First-principles data

| crystal | space group | system | theory | remark | result |
|---|---|---|---|---|---|
| Hf-Co-Au compound Hf2Co2Au | P4/mbm | - | r2SCAN meta-GGA | - | lattice constant a 7.018 Å; lattice constant c 3.169 Å; density 14.30 g/cm³; mean distance to the nearest neighbour 2.596 Å; shortest distance between two atoms 2.557 Å |
| Ti-Nb-Ru compound Ti5NbRu6 | Immm | (001)-oriented surface, 6.5 Å thick layer | r2SCAN meta-GGA | - | mean distance to the nearest neighbour 2.618 Å; distance between the film's outermost nuclei 4.442 Å; shortest distance between two atoms 2.565 Å |
| TiMo2NbC4 | C2/m | - | WC | doubtful: it includes the strain energy of another functional's geometry | formation energy -0.5 eV per atom |
| barium zinc germanide Ba3Zn4Ge2 | C2/m | neutral boron interstitial defect (B_{i}), 27-atom host supercell, chemical potentials taken from the elemental phases | DFT-LDA | doubtful: it includes the strain energy of another functional's geometry | formation energy 1.8 eV |
| La4GaSb | C2/c | neutral Ga vacancy, 24-atom cell | HSEsol | - | density of states within about 0.4 eV of the Fermi level 0.905 states/eV per atom |
| Mg3IrZn8 | Cm | neutral C interstitial, 36-atom cell, from the pure elements | DFT (PBEsol) | - | formation energy 3.1 eV |
| Al4GeO10Si | Amm2 | oxygen-site nitrogen (N_{O}) (site 4 of 6), 1 out of 30 | HSE06 hybrid DFT | - | theoretical widest gap near the Fermi level 3.324 eV; theoretical gap between filled and empty levels 3.324 eV; net spin moment of the cell 1 μB; largest spin moment on one atom 0.642 μB |
| rubidium rhenium iodide Rb2ReI6 | Fm-3m | - | TASK | not the ground state | net magnetic moment 0.3 μB per atom |
| Y-Fe-Co compound Y2FeCo3 | P63/mmc | (10-10)-oriented surface, 13.2 Å thick layer | HISS | doubtful: it includes the strain energy of another functional's geometry | surface energy 0.7 J/m² |
| titanium indium nitride Ti3InN | C2/m | (010)-oriented surface, 6.2 Å thick layer | r2SCAN meta-GGA | - | mean distance to the nearest neighbour 2.197 Å; distance between the film's outermost nuclei 4.556 Å; shortest distance between two atoms 1.959 Å |
| iron boride FeB2 | P63/mmc | (10-10)-oriented surface, 9.6 Å thick layer | rev-vdW-DF2 | - | density of states within about 0.2 eV of the Fermi level 0.402 states/eV per atom; spin polarisation near the Fermi level -10.03 %; largest spin moment on one atom 0.726 μB |
| Ba3NiO4 | R-3c | Lu substituting for Ba, 1 in 12 | r²SCAN+rVV10 | - | substitution energy -1.1 eV |
| Zr-Ti-Fe compound ZrTi2Fe3 | P4/mmm | (110)-oriented surface, 6.3 Å thick layer | PBEsol+DMFT | - | largest lasting moment of a d shell in the paramagnet 0.711 μB; largest instantaneous moment of a d shell 1.891 μB; mass enhancement of the quasiparticles 1.560 |
| manganese iron sulfide MnFeS3 | P21/m | - | DFT (PBEsol) | - | shortest distance between two atoms 2.164 Å |
| Zr-Ag-Pd-Sn compound Zr4Ag3Pd5Sn4 | P-43m | - | r2SCAN meta-GGA | - | volume 18 Å³ per atom |
| Al3Cu2Hf2NiSc(010) surface | Amm2 | 11.1 Å thick layer | HSE06 hybrid DFT | - | work function 3.5 eV |
| barium yttrium fluoride BaYF5 | C2/c | - | HSE12 | - | theoretical widest gap near the Fermi level 10.18 eV; theoretical gap between filled and empty levels 10.18 eV |
| scandium germanide ScGe3 | Cmcm | (001)-oriented surface, 3.8 Å thick layer | r²SCAN+SOC | doubtful: it includes the strain energy of another functional's geometry | surface energy 0.9 J/m² |
| Sc-Ta compound Sc8Ta | I4/mmm | (001)-oriented surface, 4.5 Å thick layer | SOGGA | doubtful: it includes the strain energy of another functional's geometry | surface energy 1.3 J/m² |
| CoPd2Ni | R3m | (11-20) surface, 4.0 Å film | r2SCAN meta-GGA | - | net magnetic moment 0.9 μB per atom |
| vanadium cadmium bromide V2CdBr6 | C2/m | atomically thin sheet, 2L | r²SCAN+D3(BJ) | not the ground state | net magnetic moment 0.7 μB per atom |
| cadmium indium tin oxide CdIn2SnO6 | R3 | indium-site silicon (Si_{In}) (site 1 of 2), 1 out of 6 | HSE06 hybrid DFT | doubtful: it includes the strain energy of another functional's geometry | substitution energy -0.7 eV |
| Ti-Mo-Al compound Ti4Mo3Al9 | P4/mmm | neutral vacant titanium site (Va_{Ti}) (site 2 of 3), 32-atom supercell | DFT (PBEsol) | - | density of states within about 0.4 eV of the Fermi level 0.658 states/eV per atom |
| Hf3S4Se2 | P31m | - | r²SCAN+D3(BJ) | - | volume 23 Å³ per atom |
| calcium yttrium selenide CaY6Se8 | Fm-3m | - | DFT (PBEsol) | - | density of states within about 0.4 eV of the Fermi level 0.271 states/eV per atom; shear modulus (Hill average) 43.09 GPa; Young's modulus (Hill average) 108.1 GPa; elastic constant C11 182.6 GPa; elastic constant C12 18.72 GPa; elastic constant C44 27.18 GPa |
| yttrium scandium antimonide YScSb | P4/nmm | (100)-oriented surface, 8.6 Å thick layer | MS-PBEl | - | theoretical band gap 0.0 eV |
| Zr-Ti-Cu-Ag compound Zr4Ti4Cu3Ag | I4mm | - | r2SCAN meta-GGA | - | volume 18 Å³ per atom |
| Sn3Si4Ge7 | R3 | neutral Ge vacancy (site 2 of 3), 28-atom cell, from the pure elements | PET-OMat-S (machine-learned potential) | doubtful: a label or description may not fit the structure that was computed | formation energy 2.5 eV |
| gold bismuth arsenide AuBiAs | P213 | neutral bismuth interstitial (Bi_{i}), 24-atom host supercell, chemical potentials taken from the elemental phases | OFR2 | doubtful: it includes the strain energy of another functional's geometry | formation energy 2.2 eV |
| SrHI | - | Se substituting for I in a sheet, 1 in 8 | DFT-LDA | - | net spin moment of the cell 1 μB; largest spin moment on one atom 0.642 μB |
| HfS3Se3TiZr | Cm | - | BEEF-vdW | doubtful: the gap is so narrow that the bands may be inverted | mean electron effective mass 0.74 electron masses |
| Ti-V-Mo compound TiV2Mo | Fm-3m | (110)-oriented surface, 8.6 Å thick layer | HSE06 hybrid DFT | - | density of states within about 0.2 eV of the Fermi level 1.143 states/eV per atom |